DFT results

We ran r²SCAN on the Zn(Si) defect in disilicon dinitride oxide (Si₂N₂O) in Cmc2₁ (lowest formation energy configuration for each q) (remark: not checked against measurements) and found that its relaxation volume (charge 0) is 7.9 Å³.

When a C atom (in C4F6; bonded to F and 2 C, and to Si of the surface) of reacted hexafluorobutadiene (turned into C5H3F6 (with CH3 from the slab, on Si)) on trimethylsilylated α-cristobalite SiO₂(101) (2.4 OSiMe3/nm², 2.4 OH/nm²) (adsorbate coverage of 0.61 per nm²) is calculated with r²SCAN ΔSCF on r²SCAN+rVV10 geometries (remark: its lab check passed, but had no case like this; one of several forms of this termination; other products may be lower), the core-level C 1s binding energy (from the vacuum level of the adsorbate-free surface, calibrated to one measured line) is 292.02 eV.

When the Y(Zn) defect in zinc blende ZnSe (atoms exchanged with reservoirs of the pure elements) is calculated with HSE (remark: a hybrid suits this metal reservoir poorly; not checked against measurements), the formation energy with Fermi level in mid gap is -1.72 eV, the most stable charge with Fermi level in mid gap is 1 e and the formation energy with Fermi level at valence band top (charge +1) is -2.93 eV.

When the gas-phase reaction P(OH)3 → P(OH)2 + OH is calculated with ωB97M(2)//PBE0-D3(BJ) (remark: not checked against measurements), the bond dissociation enthalpy at 298 K is 444.5 kJ/mol.

We ran r²SCAN+rVV10 on orthorhombic Pca2₁ ZrO₂ with Ge on 12.5% of cation sites, the dopants ordered in consecutive neighbouring cation planes perpendicular to the polar phase's a axis (polarization flipped uniformly in a stress-free Zr₂₈Ge₄O₆₄ cell, Pbcm route with oxygen moving to the other side of the cation planes) (remark: not checked against measurements) and found that its switching barrier is 167.3 meV per formula unit, its energy of the reversed state relative to the start, with the dopants left in place is 2.4 meV per formula unit and its spontaneous polarization (half the charge switched along c) is 84.2 μC/cm².

When gaseous Pt(OAc)2⁻ (doublet, anion of: bis(acetato)platinum) is calculated with ωB97X-D3(BJ), the shortest Pt-O distance (center to ligand) is 2.056 Å, the longest Pt-O distance (center to ligand) is 2.781 Å, the smallest O-Pt-O angle is 52 degrees and the largest O-Pt-O angle is 180 degrees.

We ran HSE on the Fe(Ga) defect in monoclinic gallium oxide (charge +1, spin 2, on the Ga site with 6 O at a mean 2.00 Å, about C1 symmetry, nucleus: O with 2 Ga at 1.84 to 1.94 Å and 1 Fe at 1.96 Å, 1.96 Å from the atom with the most spin) (remark: the ground state is unsure) and found that its principal ¹⁷O hyperfine value (smallest in size) is -14.1 MHz, its principal ¹⁷O hyperfine value (middle in size) is -18.8 MHz, its principal ¹⁷O hyperfine value (largest in size) is -29.7 MHz and its core-polarization part of the isotropic ¹⁷O hyperfine coupling is 6.21 MHz.

We ran CCSD(T)//ωB97X-D3(BJ) on the gas-phase dissociation RhMeF2 → RhF2 + CH3 (remark: not checked against measurements) and found that its bond dissociation energy at 0 K is 1.90 eV.

When the complexation equilibrium [Ba(H₂O)₉]²⁺ + C₂H₆O₇P₂²⁻ ⇌ [Ba(C₂H₆O₇P₂)(H₂O)₆] + 3 H₂O in water (ligand, in any protonation state: 1-hydroxyethane-1,1-diphosphonate) is calculated with LC-ωPBE-D3(BJ)/SMD//B3LYP-D4 with no outer waters (remark: the same calculation in ωB97M-V/SMD missed its lab check; the method's mean absolute error on like measurements is 8.8 log units), the log10 of the binding constant at 25 °C is 10.2.

We ran HSE06 on r²SCAN+rVV10 geometries on a perovskite CaTiO₃ supercell of 8 formula units with 1 Ti replaced by Y and another 1 by Ta (most stable configuration found, fully relaxed cell, P1 symmetry) (remark: not checked against measurements) and found that its theoretical band gap is 4.00 eV.

When the reaction C6H5S* + H* → PhSH at a full inhibitor layer of benzenethiol (bound by PhSH + OH* → C6H5S* + H2O; 2.7 per nm²) on amorphous Al₂O₃ with 7.2×10¹⁴ OH/cm² (1.11 nm² of surface per supercell) is calculated with transition-state theory on rev-vdW-DF2//r²SCAN+rVV10 (remark: r2SCAN+rVV10 missed its lab check on layers' densities and losses; one patch of a glass that a learned potential made; other bonds change too; the reference surface relaxed to a lower form; the slab has a lower form), the Arrhenius activation energy of desorption of the gaseous product (250 °C) is 0.61 eV and the log10 of the rate constant of desorption of the gaseous product in s⁻¹ (250 °C) is 11.5.

We ran r²SCAN on r²SCAN+rVV10 geometries on a C atom (in C5MoO5; bonded to O and Mo; one of 2 alike) of the adsorbed product of the step Mo(CO)6 → Mo(CO)5* + CO* on bare Mo(110) surface (adsorbate coverage of 0.89 per nm²) (remark: the product may have lower forms) and found that its Bader charge of C (ground state) is 0.91 e, its Bader charge of C (with the core hole, counting its charge) is 0.27 e and its adsorbate's gain of Bader electrons with the core hole (which overstates the charge transfer) is 0.95.

When O trapped at a vacancy of Al in CuAl2 in I4/mcm (O next to 3 Al) is calculated with r²SCAN (remark: rough, from a coarse k-mesh), the relaxation volume is 1.1 Å³.

We ran PBEsol ΔSCF on r²SCAN+rVV10 geometries on a C atom (in C6H5S; bonded to H and 2 C, and to Ru of the surface; C-C 1.43 to 1.44 Å, C-surface Ru 2.55 Å; one of 2 alike) of reacted PhSH (split into C6H5S (on Ru) and H (on Ru)) on bare Ru(0001) surface (adsorbate coverage of 0.99 per nm²) (remark: its lab check passed, but had no case like this; other products may be lower) and found that its core-level C 1s binding energy (from the Fermi level, calibrated to one measured line) is 284.59 eV.

We ran rev-vdW-DF2 on gaseous Ga(NMe3)H3 (from the crystal with space group R3) and found that its dipole moment is 4.63 D, its lowest harmonic wavenumber is 129 cm-1 and its mean Ga-N bond length is 2.156 Å.

When an O atom (bonded to 3 In; 3.10 Å from the defect) at interstitial H (charge +1; as a hydroxyl; nearest metals Ga at 2.3 Å, Ga at 2.4 Å, Ga at 2.6 Å, Zn at 2.7 Å and In at 2.7 Å) in amorphous oxide with a metal composition of In:Ga:Zn = 2:2:1 is calculated with r²SCAN (remark: such values missed their lab check; a learned potential made the glass), the quadrupole coupling C_Q of ¹⁷O is 5.01 MHz and the field-gradient asymmetry η is 0.51.

When the reaction Ti(N(CH3)2)4* → Ti(N(CH3)2)3* + N(CH3)2* on Si-terminated C54-TiSi2(111) precovered with 17.6 Ti per nm² (slab area 1.82 × 10⁻¹⁴ cm² per cell) is calculated with rev-vdW-DF2 (remark: this method missed its lab check on clean surfaces' barriers; the barrier may be too high, as the path starts above the reactants' lowest state; the program warned about an electronic state; the clean surface was searched harder than the layer; it binds differently on the clean surface), the energy of the transition state less that on the clean surface, both relative to the gas is -1.43 eV.

When polar orthorhombic HfO₂ (space group 29) with cation-site Lu at 12.5% and compensating O vacancies on 3.12% of the O sublattice (unstressed, disorder represented by a single Hf₂₈Lu₄O₆₂ quasirandom cell) is calculated with r²SCAN, the mean static permittivity (at fixed strain) is 22.1, the static permittivity along the long axis a (at fixed strain) is 19.1, the static permittivity along b (at fixed strain) is 22.6 and the static permittivity along the polar axis c (at fixed strain) is 24.6.

We ran r²SCAN + T-matrix and Boltzmann transport on the Sb(C) defect in zinc blende silicon carbide (q = +1, without phonon-carrier scattering) (remark: this method missed its lab check on dopants that give free carriers; the defect's scattering is probably a little low; may not be converged in the phonon mesh; rough, as it's largely extrapolated to long waves) and found that its lattice thermal conductivity at 300 K (1e21 defects/cm³) is 58.3 W/(m K).

We ran ωB97M-V//ωB97X-D3(BJ) on gaseous WO2H⁺ (cation of: hydridodioxotungsten) and found that its ground-state spin multiplicity is 1.

When Cl substituting for Co at the coincidence interface of Si-terminated CoSi2(111) with Ti(0001) (substituting on the most open Co site, one solute atom per 0.86 nm², matched at 7:12 surface cells, rotated by 10.9°, Ti strained by -2.2% and -2.2%) is calculated with r²SCAN (remark: not checked against measurements; an idealized interface, with no sites tried inside the Ti; the partner has distorted; a lower, rearranged form isn't counted; the host has moments that may be an artifact; the interface was relaxed in a higher electronic state), the segregation energy from a substitutional site in bulk CoSi2 (negative if bound) is -0.59 eV.

We ran r²SCAN on Al substituting for Cu at the coincidence interface of Al-terminated θ-CuAl2(001) with O-terminated α-quartz SiO2(0001) (substituting on the most compressed Cu site, one antisite atom per 1.08 nm², matched at 3:5 surface cells, rotated by 15°, SiO2 strained by 3.5% and -0.4%) (remark: not checked against measurements; an idealized interface, with no sites tried inside the SiO2; the partner has distorted) and found that its segregation energy from a substitutional site in bulk CuAl2 (negative if bound) is 0.73 eV.

When the gas-phase dissociative ionization e⁻ + TiCpH3 → TiH3⁺ (rearranged) + Cp + 2 e⁻ is calculated with r²SCAN-D4//ωB97X-D3(BJ) (remark: not checked against measurements), the thermochemical threshold energy at 0 K is 11.18 eV.

When an O atom (bonded to 3 In; 2.63 Å from the defect) at interstitial H (charge -1; as H on metal; nearest metals In at 1.9 Å, In at 2.1 Å, In at 3.0 Å, Zn at 3.3 Å and Ga at 3.6 Å) in amorphous oxide with a metal composition of In:Ga:Zn = 4:2:3 is calculated with HSE06 on r²SCAN geometries (remark: such values missed their lab check; a learned potential made the glass; usually not the lowest form at this charge), the quadrupole coupling C_Q of ¹⁷O is 4.81 MHz.

When the reaction SiH3OC(CH3)(CHC(CH3)(O))* → acac* + SiH3* on Rh(211) (acac: acetylacetonate) is calculated with r²SCAN+rVV10//rev-vdW-DF2 (remark: the same calculation in rev-vdW-DF2 missed its lab check; the path may rise further; it probably has a faster way to split; only an estimate, as no saddle converged; the slab's lower magnetic state isn't used; further bonds break past the saddle), the energy of the transition state relative to the gas-phase reactant is -2.71 eV.

We ran r²SCAN-D4/SMD//B3LYP-D4 on the cleavage by aqueous H₃PO₄ of the Si-O bond of the SiF₂-O unit in cyclic SiF₂O(SiH₂O)₂ (a model cluster for strained SiO₂) (3 added explicit waters, c(etchant) = 1 mol/L, associative path instead of the lowest path located) (remark: this method missed its lab check) and found that its Gibbs energy barrier at 25 °C (largest rise from the reactants or any minimum reached first) is 37.7 kJ/mol.

We ran LAK on r²SCAN geometries on an O atom (bonded to 1 In, 1 Ga and 1 Zn; 2.56 Å from the defect) at an O vacancy holding two H (charge 0; as two H on metals; the missing O was bonded to 2 In, 1 Ga and 1 Zn; nearest metals Ga at 1.7 Å, Zn at 2.1 Å, In at 2.5 Å, In at 2.8 Å and Ga at 2.9 Å) in amorphous InGaZnO4 of low density (5.53 g/cm³) (remark: such values missed their lab check; a learned potential made the glass) and found that its quadrupole coupling C_Q of ¹⁷O is 5.63 MHz.

We ran r²SCAN-D4//ωB97X-D3(BJ) on the gas-phase ion-pair dissociation e⁻ + MoO₂Br → MoO₂⁺ + Br⁻ + e⁻ (remark: not checked against measurements) and found that its thermochemical threshold energy at 0 K is 9.36 eV.

We ran RPBE//rev-vdW-DF2 on the reaction Ni(iPr-dad)2* → Ni(CH3CH(CH3)NCHCHNC(CH3)CH3)(iPr-dad)* + H* on Al/Ni-terminated NiAl(110) precovered with 12.2 Al per nm² (1.64 nm² cell, iPr-dad: 1,4-diisopropyl-1,4-diazabutadiene) and found that its energy of the transition state relative to the gas-phase reactant is 1.29 eV.

When an isolated neutral Cr–Ni atom pair (most stable electronic state found, E = 0 for the dissociated atoms) is calculated with scalar-relativistic MP2 (remark: not checked against measurements), the interaction energy (0.6 Å apart) is 571.4 eV, the interaction energy (0.7 Å apart) is 312.4 eV, the interaction energy (0.8 Å apart) is 180.5 eV, the interaction energy (0.9 Å apart) is 106.5 eV, the interaction energy (1 Å apart) is 61.70 eV and the interaction energy (1.1 Å apart) is 34.63 eV.

When a free-standing (110) film of 8 cation layers cut from polar orthorhombic (Pca21) ZrO2 (polar axis c, with 3 × (O replaced by NH) on each face per 37 Å² cell) is calculated with r²SCAN+rVV10 (remark: not checked against measurements; sensitive to the arrangement of H), the effective coordination number in cation layer 1 (counted from the face with the higher vacuum level) is 5.2, the effective coordination number in cation layer 2 (counted from the face with the higher vacuum level) is 5.9, the effective coordination number in cation layer 3 (counted from the face with the higher vacuum level) is 6.8, the effective coordination number in cation layer 4 (counted from the face with the higher vacuum level) is 6.6, the effective coordination number in cation layer 5 (counted from the face with the higher vacuum level) is 6.5 and the effective coordination number in cation layer 6 (counted from the face with the higher vacuum level) is 6.8.

When octafluorocyclobutane adsorbed on bare RuAl(110) (coverage 1.00 per nm², intact) is calculated with r²SCAN+rVV10, the net Bader charge on the adsorbate is -0.08 e and the work function change on adsorption is -0.25 eV.